{"formula": "InGaZnO4 in the amorphous state", "case": "13 non-hydroxyl O atoms (those within 4 Å of the defect) at interstitial H (charge +1; as a hydroxyl; nearest metals Zn at 2.3 Å, Zn at 2.4 Å, Zn at 2.5 Å, In at 2.5 Å and In at 2.7 Å)", "xc": "DFT (r2SCAN)", "remark": "not checked against measurements; a learned potential made the glass; without the cell's charged background, about 0.2 eV higher per unit of positive charge", "mean O 1s binding energy shift in the initial-state approximation, relative to the same atoms without the defect [eV]": 0.10}